Computed values

Formula  System  Theory  Remark  Isotropic ⁶⁹Ga hyperfine coupling [MHz]  Principal ⁶⁹Ga hyperfine value (smallest in size) [MHz]  Principal ⁶⁹Ga hyperfine value (middle in size) [MHz]  Principal ⁶⁹Ga hyperfine value (largest in size) [MHz]
amorphous Ga-Zn mixed oxide with a molar Ga-to-Zn ratio of 2:1  Ga atom (neighbours O at 1.90, 1.91 and 1.97 Å; nearest metal Zn at 2.87 Å; 4.04 Å from the defect) with the most spin in its sphere at an O vacancy holding one H (charge 0; as H on metal; the missing O was bonded to 2 Ga and 1 Zn; nearest metals Ga at 1.8 Å, Ga at 1.8 Å, Zn at 2.2 Å, Ga at 3.0 Å and Zn at 3.1 Å)  LAK on r2SCAN geometries  not checked against measurements; a learned potential made the glass; the isotropic part lacks core polarization; this form is never the stable one in HSE06  4285  4204  4206  4446
amorphous Ga2O3  Ga atom (neighbours O at 1.82, 1.83, 1.87 and 1.88 Å; nearest metal Ga at 2.99 Å; 4.13 Å from the defect) at an O vacancy with one H 3.0 Å away (charge 0; as H on metal; the missing O was bonded to 3 Ga; the metals nearest to the vacant site are Ga at 1.2 Å, Ga at 1.8 Å, Ga at 2.5 Å, Ga at 3.1 Å and Ga at 3.2 Å)  LAK on r2SCAN geometries  not checked against measurements; a learned potential made the glass; the isotropic part lacks core polarization; this form is never the stable one in HSE06  36.2  34.2  35.0  39.5
underdense amorphous InGaZnO4 of density 4.75 g/cm³  Ga atom (neighbours O at 1.81, 1.86, 1.87 and 1.88 Å; nearest metal Zn at 3.00 Å; 4.55 Å from the defect) at an O vacancy (charge +1; the missing O was bonded to 2 In and 1 Zn; nearest metals In at 2.1 Å, Zn at 2.4 Å, Zn at 2.8 Å, Zn at 3.7 Å and Ga at 4.0 Å)  DFT-r2SCAN  not checked against measurements; a learned potential made the glass; this method's Ga and In couplings were 30 to 70% too small in two measured radicals; the isotropic part lacks core polarization; this form is never the stable one in HSE06  85.0  80.3  80.8  93.8
amorphous Ga-Zn oxide (Ga:Zn = 5:1)  Ga atom (neighbours O at 1.87, 1.88, 1.90, 1.95 and 2.25 Å; nearest metal Ga at 2.89 Å; 2.99 Å from the defect) at an O vacancy with one H 2.9 Å away (charge 0; as H on metal; the missing O was bonded to 3 Ga; the metals nearest to the vacant site are Ga at 1.7 Å, Ga at 1.8 Å, Ga at 2.2 Å, Ga at 3.4 Å and Ga at 3.4 Å)  DFT-r2SCAN  not checked against measurements; a learned potential made the glass; this method's Ga and In couplings were 30 to 70% too small in two measured radicals; the isotropic part lacks core polarization; this form is never the stable one in HSE06  90.5  86.6  86.9  98.1
amorphous multicomponent oxide with In, Ga and Zn cations in a mole ratio of 1:4:1  Ga atom (neighbours O at 1.87, 1.89, 1.98 and 2.30 Å; nearest metal Ga at 3.13 Å; 1.72 Å from the defect) with the most spin in its sphere at an O vacancy (charge +1; the missing O was bonded to 2 Ga and 1 Zn; nearest metals Ga at 1.7 Å, Ga at 2.5 Å, Zn at 2.6 Å, Ga at 2.9 Å and Ga at 3.5 Å)  DFT-r2SCAN  not checked against measurements; a learned potential made the glass; it may ionize in a larger cell; this method's Ga and In couplings were 30 to 70% too small in two measured radicals; the isotropic part lacks core polarization; this form is never the stable one in HSE06  3353  3291  3293  3476
amorphous multicomponent oxide with In, Ga and Zn cations in a mole ratio of 2:3:1  Ga atom (neighbours O at 1.82, 1.84, 1.88 and 2.00 Å; nearest metal Ga at 3.01 Å; 4.82 Å from the defect) at an O vacancy (charge +1; the missing O was bonded to 1 In and 2 Ga; nearest metals Ga at 1.8 Å, In at 2.0 Å, Ga at 2.2 Å, Zn at 3.0 Å and In at 3.2 Å)  HSE06 on r2SCAN geometries  not checked against measurements; a learned potential made the glass; this method's Ga and In couplings were 30 to 70% too small in two measured radicals; the isotropic part lacks core polarization; this form is never the stable one in HSE06  48.4  46.0  46.2  52.9